Computed values

DFT-PBEsol gives the neutral N vacancy (next to 4 Sn) in GeSn5N8 (F-43m) (28-atom simulation cell) (remark: doubtful) a total spin moment ms of the cell of 0.185 Bohr magnetons and a highest spin moment of any atom of 0.027 Bohr magnetons.
DFT-r2SCAN predicts that the neutral I vacancy in RbCs3Br2I2 (R-3m) (32-atom simulation cell) has a total spin moment ms of the cell of 1 Bohr magnetons and a highest spin moment of any atom of 0.018 Bohr magnetons.
PBEsol+D3 gives the neutral H interstitial in γ-lithium metaborate (32-atom simulation cell) a total spin moment ms of the cell of 1 Bohr magnetons and a highest spin moment of any atom of 0.436 Bohr magnetons.
DFT (LDA) gives Fe substituting for Ga (site 2 of 2) in GaSe (P-6m2) (1 in 16) (remark: doubtful: the moment doesn't fit the electron count, so bands are partly filled on this k-mesh) a total spin moment ms of the cell of 3.818 Bohr magnetons and a highest spin moment of any atom of 3.418 Bohr magnetons.
revTPSS predicts that a neutral Zr vacancy in Mg2Zr3O8 (P63mc) (26-atom cell) has a total spin moment ms of the cell of 2.084 Bohr magnetons and a highest spin moment of any atom of 0.573 Bohr magnetons.
PW91 gives a Sb-for-Ge substitution in Ge3Si3N8 (R3) (substitution level 1/6) (remark: doubtful) a total spin moment ms of the cell of 0.184 Bohr magnetons and a highest spin moment of any atom of 0.039 Bohr magnetons.
DFT-PBE gives the neutral Co vacancy in B2 cobalt aluminide (Pm-3m) (32-atom simulation cell) (remark: doubtful) a total spin moment ms of the cell of 0.820 Bohr magnetons.
PBE+D3(BJ) gives a Bi-for-Mo substitution (next to 6 Se) in Mo2Se3Te (P3m1) (substitution level 1/8) (remark: doubtful: the moment doesn't fit the electron count, so bands are partly filled on this k-mesh) a total spin moment ms of the cell of 0.629 Bohr magnetons and a highest spin moment of any atom of 0.158 Bohr magnetons.
DFT-PBEsol gives a Si-for-Al substitution (4-fold site) in MgAl2O4 (magnesium aluminate) (R3m) (substitution level 1/8) a total spin moment ms of the cell of 0.998 Bohr magnetons and a highest spin moment of any atom of 0.288 Bohr magnetons.
DFT-PBE gives a neutral Al vacancy in AlSb (F-43m) (32-atom cell) (remark: doubtful) a total spin moment ms of the cell of 0.078 Bohr magnetons and a highest spin moment of any atom of 0.002 Bohr magnetons.
DFT (LDA) gives a P-for-S substitution (next to 1 Hg and 3 Zn) in Zn2HgCdS4 (R3m) (x_P = 6.25%) (remark: doubtful) a total spin moment ms of the cell of 0.310 Bohr magnetons and a highest spin moment of any atom of 0.065 Bohr magnetons.
DFT-r2SCAN gives the neutral Zr vacancy in ZrTiO4 (zirconium titanate) (P2/c) (36-atom simulation cell) a total spin moment ms of the cell of 2 Bohr magnetons and a highest spin moment of any atom of 0.583 Bohr magnetons.
AM05 gives the neutral K vacancy in K2AlF5 (potassium pentafluoroaluminate) (P4/mmm) (32-atom simulation cell) a total spin moment ms of the cell of 1 Bohr magnetons and a highest spin moment of any atom of 0.064 Bohr magnetons.
DFT-r2SCAN predicts that a neutral Ni-on-Zn antisite (6-fold site) in Zn2Ni3O8 (P63mc) (26-atom simulation cell) has a total spin moment ms of the cell of 2.001 Bohr magnetons and a highest spin moment of any atom of 1.425 Bohr magnetons.
DFT (LDA) predicts that a neutral Mo vacancy (next to 3 Se and 3 Te) in WMoSe3Te (P3m1) (36-atom cell) (remark: doubtful) has a total spin moment ms of the cell of 0.124 Bohr magnetons and a highest spin moment of any atom of 0.020 Bohr magnetons.
DFT-PBE gives a Mn-for-Li substitution in LiOH (lithium hydroxide) (P4/nmm) ((001)-oriented, in-plane biaxial strain of -1%, 1 of 8 sites doped) a total spin moment ms of the cell of 4.031 Bohr magnetons and a highest spin moment of any atom of 4.150 Bohr magnetons.